crystal; symmetry; system; functional; remark; result
Bi on Mo's site in free-standing monolayer 2H-MoSe2; -; -; DFT-HSE06; such sites, shapes and spins missed their lab check; "atomic charge of Bi by Bader partitioning, total charge -1 1.16 e; net magnetic moment from spin at q = -2 1 μ_B"
ZnMgO2; #26; Bi(Mg) center, atomically ordered alloy; DFT-r2SCAN; this charge state isn't settled; bismuth Bader net charge at a total defect charge of +2 2.04 e
clean (110) surface of GaP; -; reaction Bi (adatom) + P (top layer) → Bi (top layer) + P (adatom) (incorporation of an adatom), periodic surface cell, 1.25 nm²; r2SCAN+rVV10; -; "q_Bader(Bi adatom) 0.20 e; Bader charge of Bi in the topmost layer -0.04 e"